Computed values

With RPBE on r2SCAN geometries, we obtain for a Nb_Co center in cobalt disilicide (space group Fm-3m) (remark: not checked against measurements) a solution energy (against bulk Nb and bulk Co) of 2.53 eV.